* Fe (space group Im-3m), in tension along [110], other stresses relaxed: DFT-r2SCAN (remark: functionals differ widely for this metal; past the first instability in PBEsol) σ_true (tension, ε = 15%) 25.4 GPa, σ_true (tension, ε = 17.5%) 28.7 GPa, σ_true (tension, ε = 20%) 31.3 GPa, σ_true (tension, ε = 22.5%) 33.3 GPa, σ_true (tension, ε = 25%) 34.7 GPa, σ_true (tension, ε = 27.5%) 35.7 GPa
* cassiterite (SnO2), pair made of a nitrogen-for-oxygen substitution and a zinc-for-tin substitution, charge state -2, total spin 1/2, approximate point group C2v: PBEsol on HSE06 geometries total spin population on the N atoms 0.89 electrons, total spin population on the O atoms 0.12 electrons, total spin population on the Sn atoms -0.01 electrons, total spin population on the Zn atoms 0.01 electrons
* amorphous Ga-Zn oxide (Ga:Zn = 5:1), O atom (bonded to 2 Ga and 1 Zn; 3.31 Å from the defect) at interstitial H (charge -1; as H on metal; nearest metals Ga at 1.6 Å, Zn at 1.9 Å, Ga at 3.0 Å, Ga at 3.2 Å and Ga at 3.2 Å): LAK on r²SCAN geometries (remark: such values missed their lab check; a learned potential made the glass; usually not the lowest form at this charge) electric quadrupole coupling constant C_Q of the O-17 nucleus 5.40 MHz
* F-43m phase of BAs with Ge-for-As substitution at 3.12% of the As positions (doping level 1.1×10²¹ cm⁻³), neutral dopants on a regular lattice, r2SCAN cell of the dopant-free crystal, SOC off: LAK on r²SCAN geometries (remark: not checked against measurements) hole–dopant coupling strength (RMS matrix element × cell volume, Δk = 0.66 Å⁻¹, 0.48 eV from the VBM) 59 eV Å³
* hexagonal SiC (space group P63mc), phosphorus on the carbon sublattice at the C core of a basal 90° Shockley partial, 4H polytype, Burgers vector 1/3⟨1-100⟩, line along ⟨11-20⟩, glide plane (0001), core structure: glide set, with the single-period reconstruction, one defect per 12.3 Å of line: HSE06 on r²SCAN geometries (remark: the same calculation in r2SCAN missed its lab check in Si; the clean core has a lower form, which was corrected for; the core shifts or is rebuilt, so it depends on the defects' spacing) defect–dislocation binding energy for q = +1, positive for attraction 1.74 eV
* beta-Si3N4, pair made of a carbon-for-silicon substitution and a nitrogen monovacancy, 3-coordinate N site, mean N–Si bond length 1.73 Å, spin-only moments 0 μB (charge +1) and 1 μB (charge 0): DD-r²SCAN (remark: such values missed their lab check) relaxation energy in charge state +1, from the equilibrium geometry of charge state 0 1.27 eV, Huang-Rhys parameter for charge state +1, from the relaxed geometry of charge state 0 14, ħΩ (charge +1, +1/0 configuration coordinate) 87 meV, relaxation energy in charge state 0, from the equilibrium geometry of charge state +1 0.94 eV, Huang-Rhys parameter for charge state 0, from the relaxed geometry of charge state +1 11, ħΩ (charge 0, +1/0 configuration coordinate) 78 meV
* tetragonal WSi2 (space group I4/mmm), fluorine at an interstitial site, a further low-energy site, F surrounded by 1 Si and 2 W, offset 1.04 Å from the closest undisplaced Si position: DFT-r2SCAN (remark: not checked against measurements) relative energy E_rel with respect to the site most favoured by r2SCAN (F with 1 Si and 1 W neighbours, no zero-point correction) 0.13 eV
* monoclinic Ga2O3, strontium-for-gallium substitution, 6-coordinate Ga site, mean Ga–O bond length 2.00 Å, spin-only moments 1 μB (charge 0) and 0 μB (charge -1): DD-r²SCAN (remark: the same atoms are lower as another defect) (0/1-) defect level above the top of the valence band 1.63 eV, (0/1-) defect level below the bottom of the conduction band 3.91 eV
* reaction Mo(CH2CHCH2)Cp(CO)2* → Mo(CH2CHCH2)Cp(CO)* + CO* on Mo(321) precovered with 10.8 O per nm², simulation cell of 1.67 nm² in the surface plane: rev-vdW-DF2 (remark: the barrier may be far too high, as the path may not begin at the reactant's lowest pose; the saddle has no imaginary mode on a rigid slab) Mo-C bond length in the transition state (breaking bond) 3.37 Å, Q_ads^TS (Bader, net) -2.12 e, ZPE correction to the forward barrier -0.17 eV
* bare iridium (111) substrate, band of the symmetric C-H stretch of CH3 bonded to Ir (one mode per cell) at the reacting site after the step SiMe3* → SiMe2* + Me* (earlier: SiMe3(NMe2) dissociates at its bond to NMe2), lateral cell size 1.0 nm²: DFT-PBEsol (remark: such values missed their lab check in r2SCAN+rVV10; the product may have lower forms) harmonic frequency 2923 cm-1
* NbF5·THF(g) → NbF5(g) + THF(g), thf: tetrahydrofuran: PBE0-D3(BJ)//ωB97X-D3(BJ) (remark: not checked against measurements) bond dissociation energy at 0 K 1.07 eV
* amorphous In-Ga-Zn oxide (In:Ga:Zn = 2:1:3), O atom (of a hydroxyl; neighbours Zn at 2.05 Å (which has 4 O), In at 2.16 Å (5 O), In at 2.51 Å (6 O); H at 0.988 Å; 0.99 Å from the defect) at two interstitial H from a split H2 (charge 0; as one H on metal and a hydroxyl; the metals nearest to either H are Zn at 1.7 Å, Zn at 1.8 Å, Zn at 2.2 Å, In at 2.6 Å and In at 2.8 Å): DFT-r2SCAN (remark: not checked against measurements; a learned potential made the glass; with the core hole its sign may differ) initial-state chemical shift of the O 1s binding energy from its mean in the defect-free film 1.06 eV, initial-state O 1s core-level binding energy shift relative to the same atom in the defect-free structure 1.41 eV
* (001)-oriented polar orthorhombic Hf0.5Zr0.5O2 (space group Pca2_1) between short-circuited hafnium-terminated HfN(111) electrodes, 8 cation planes thick, ordered alloy, rock-salt HfN strained to fit the film, abrupt single-domain model, polarization counted from cubic fluorite, polarized from bottom to top, with one O moved from the film's outermost layer into the electrode at the top interface, one per 79 Å², neutral cell: spin-polarized r²SCAN+rVV10 on geometries relaxed without spin (remark: the same calculation in r2SCAN+rVV10 missed its lab check; the electrode is strained by up to 5.3%; the film became distorted at an interface) ΔE for O transfer (film → electrode) 6.52 eV
* Si0.5Ge0.5(100) with each dimer bearing OH at its Si end and H at its Ge end, on alternating sides from dimer to dimer along the row, band of the Ge-H stretch of GeH bonded to three Si (one mode per cell) at the reacting site before the step O-H* + HfCl4 → O-HfCl3* + HCl, lateral cell size 1.2 nm²: DFT-PBEsol (remark: not checked against measurements; one random arrangement of the alloy) per-cell infrared absorption intensity for light polarized normal to the surface 26 km/mol
* GaN:Mg,Zr (8.33 and 8.33 cat%, respectively), layered hexagonal structure with the layers fixed flat, epitaxially strained to the (0001) plane of the wurtzite phase at 0% biaxial strain, single Ga40Mg4Zr4N48 SQS: HSE06 on r²SCAN+rVV10 geometries (remark: this method missed its lab check) calculated VBM–CBM gap (counting any defect levels) 2.87 eV
* tetragonal MoSi2 (space group I4/mmm), substitutional Mo on the Si sublattice paired with a single Si vacancy: DFT-r2SCAN (remark: this method missed its lab check on diffusion in compounds; a lower path may exist; uses lower magnetic states in which it wasn't relaxed; may not be converged with the cell's size) c-axis diffusion activation energy Q, E_f + E_m, stoichiometric composition at 300 °C 8.94 eV
* the first transition state in the aqueous cleavage of the Si-O bond of Si(OH)3-OGe(OH)3 (a cluster model of SiGe's oxide) by HF with H3PO4, 3 further explicit waters, etchant at 1 mol/L, its parts already together, associative path; at this point: Si-F forms and H transfer: B3LYP-D4/C-PCM distance between the central Si and the leaving O 1.639 Å, imaginary frequency magnitude 231 cm-1, interatomic distance r(Si-F) for the developing bond 2.196 Å, entering group–reaction centre–leaving group angle 83 degrees
* bare Ge(100), with buckled dimers (p(2×2)), C atom (in CH2; bonded to 2 H, and to 2 Ge of the surface) of reacted CH2 (inserted into a surface Ge-Ge bond), coverage 0.78 per nm²: r²SCAN ΔSCF on r²SCAN+rVV10 geometries (remark: other products may be lower) binding energy E_b of the carbon 1s level with respect to the vacuum level of the surface without adsorbates (calibrated to one measured line) 288.32 eV
* solid Ni(C14H20Si2) (C14H20Si2 has SMILES C[Si](C)(c1ccc[cH-]1)[Si](C)(C)[c-]1cccc1), molecular crystal, space group P21/c, Z = 8 in the primitive cell: PBE0-D4//rev-vdW-DF2 (remark: the same calculation in rev-vdW-DF2 missed its lab check on differences between like compounds) electronic energy change on sublimation (no vibrational terms) 101.4 kJ/mol, ΔH_sub(298 K) estimated as ΔE_static − 2RT 96.4 kJ/mol, DFT-D4 dispersion term in the electronic sublimation energy 109.3 kJ/mol
* diffusion of the pair of substitutional Mg and a vacancy on Ti sites in bulk C54 TiSi2: DFT-PBEsol (remark: not checked against measurements) activation energy for migration 4.01 eV
* Hf-on-Al substitutional defect near the amorphous HfO2/amorphous Al2O3 heterointerface, at a depth of 0.4 Å in amorphous Al2O3 from interface 1, 5-fold coordinated by O: DFT-r2SCAN (remark: one site in one model; not converged with the cell's size; the same calculation in HSE06 missed its lab check) effective U for charge state 0 0.11 eV
* the first intermediate in the aqueous cleavage of the Ge-Ge bond of Ge(OH)F2-GeH3 (a cluster model of germanium) by HF2⁻, 3 further explicit waters, etchant at 1 mol/L, associative path; at this point: adduct: ωB97M-V/SMD//B3LYP-D4 Wiberg bond index of the Ge–Ge bond to the leaving group 0.91, central Ge atomic charge (IAO) 1.44 e, leaving-germanium IAO charge 0.26 e
* amorphous GeS2 network, one Xe atom: rev-vdW-DF2 on r²SCAN+rVV10 geometries (remark: not checked against measurements; a learned potential made the glass) energy of solution at the energetically preferred site (w.r.t. the free gas, negative means bound, median of 5 model cells) -0.15 eV
* bare Co(0001), C atom (bonded to O, and to 3 Co of the surface) of intact adsorbed CO, coverage 1.19 per nm²: r²SCAN ΔSCF on r²SCAN+rVV10 geometries (remark: not checked against measurements) BE(C 1s) + Φ(adsorbate-free surface) − BE(C 1s, C bonded to O in CO gas) -6.11 eV, C 1s BE shift, initial-state part (adsorbate-free surface WF added, reference: C bonded to O in gas-phase CO) 0.21 eV, electronic relaxation part of the work-function-corrected carbon 1s XPS shift vs. C attached to O in CO vapour (Φ of the adsorbate-free surface added) -6.32 eV
* amorphous Ga-Zn mixed oxide with a molar Ga-to-Zn ratio of 1:1, Zn atom (bonded to 4 O; 3.95 Å from the defect) at interstitial H (charge -1; as H on metal; nearest metals Zn at 1.7 Å, Zn at 1.8 Å, Zn at 2.3 Å, Zn at 2.4 Å and Zn at 2.7 Å): DFT-r2SCAN (remark: such values missed their lab check; a learned potential made the glass; usually not the lowest form at this charge; includes a lasting rearrangement of the glass) C_Q (e²qQ/h) of ⁶⁷Zn 21.9 MHz, EFG asymmetry parameter η 0.04
* α-quartz SiO2, pair made of a sulfur-for-oxygen substitution and hydrogen at an interstitial site, charge 0, spin 1/2, about C1 symmetry, nucleus: O with 2 Si at 1.61 Å, 2.45 Å from the atom with the most spin: DD-PBE0 on HSE06 geometries (remark: this charge is never the stable one) ¹⁷O A_iso -5.58 MHz, ¹⁷O anisotropic HFCC A_aniso (A∥ = A_iso + 2A_aniso) -2.34 MHz, ¹⁷O C_Q -5.71 MHz, net unpaired spin inside the atomic Voronoi polyhedron 0.012 electrons
* Ti(OMe)4 adsorbed on bare monoclinic HfO2(-111), coverage 0.76 per nm², intact: rev-vdW-DF2//r²SCAN+rVV10 (remark: not checked against measurements; counts from the monomer, though the vapour can be largely dimers) E_ads (negative for stable adsorption) -3.22 eV
* GaAs, iridium-for-gallium substitution, total magnetic moment 0 μB for q = +2 and 1 μB for q = +1: DFT-HSE06 (remark: such values missed their lab check) photoluminescence linewidth at 0 K for recombination of a conduction-band electron with the defect in charge state +2 0.12 eV
* bare rhodium (111) substrate, band of the in-plane vibration of H bonded to three Rh (the lower in wavenumber of 2 such; one mode per cell) at the reacting site before the step Cl* + H* → HCl (earlier: HCl dissociates at a bond to H), lateral cell size 1.0 nm²: r²SCAN+rVV10 (remark: such values missed their lab check in r2SCAN+rVV10) harmonic frequency 747 cm-1, harmonic vibrational frequency upon H-to-D isotopic substitution 528 cm-1
* SiO2 on Si0.75Ge0.25(110) strained to Si, O atom (bonded to 2 Si at 1.64 Å with an angle of 123°; 2.7 Å from the defect's centre; 3.6 Å into the amorphous SiO2 from the interface) at a Si dangling bond (backed by three O) with added OH (charge 0; 4.5 Å into the amorphous SiO2 from the interface) in a stack: DFT-HSE06 (remark: one small model of the interface) IAO partial charge on O in the ground state -0.91 e
* shorted parallel-plate capacitor made of (0001)-oriented WZ Zn0.67Mg0.33O and (111)-oriented, vanadium-terminated VN electrodes, single-domain film 8 cation planes thick, less abundant cation ordered in zigzag chains, VN in the rock-salt structure strained to match the film: r²SCAN+rVV10 (remark: not checked against measurements; an electrode reconstructed; an interface reacted; carriers spilled into the film in r2SCAN+rVV10, so barriers and fields reflect a pinned band edge, not the interface) fraction of the bulk out-of-plane polarization retained at the center of the film 105 %
* theta-Al2O3 (space group C2/m), vacancy of Al, on the Al site with 4 O neighbours at a mean 1.77 Å, net spin 3 μB at charge 0 and 2 μB at charge -1: DFT-r2SCAN (remark: the spin is unsure; from an extrapolated curve; such barriers missed their lab check, and real ones can be far lower) classical activation energy for hole capture at charge -1, from the CC diagram 0.05 eV, ΔE_b for h⁺ capture (Marcus), initial charge state -1 0.06 eV